| formula | case | method | remark | result |
|---|---|---|---|---|
| amorphous In-Ga oxide (In:Ga = 1:1) | 108 O atoms, defect-free, quenched sample 5 | DFT (r2SCAN) | not checked against measurements; a learned potential made the glass | O 1s XPS binding energy shift from the all-O average (initial-state approximation, mean of the 25 sites bonded to 1 In and 2 Ga) 0.10 eV; O 1s XPS binding energy shift from the all-O average (initial-state approximation, mean of the 4 sites bonded to 1 In and 3 Ga) 0.24 eV |
| α-cristobalite SiO2(101) with 4.9 single silanols per nm² | reaction In-O-H* + SiH3(NiPr2) → In-O-SiH3* + HNiPr2 (next cycle's ligand exchange; following O-H* + InMe3 → O-InMe2* + CH4 and then O-InMe2* + H2O → O-InMe(OH)* + CH4 and then O-InMe(OH)* + H2O → O-In(OH)2* + CH4; the grafted In is bonded to one O and one OH of the surface), 1.63 nm² cell | rev-vdW-DF2//r2SCAN+rVV10 | not checked against measurements; other bonds change too; the starting surface has a lower form | overall reaction energy ΔE (isolated reactants → isolated products) -0.62 eV; reaction energy from isolated reactants to adsorbed products (before desorption) -1.95 eV; energy change on desorption of the product molecule (adsorbed → gas) 1.33 eV |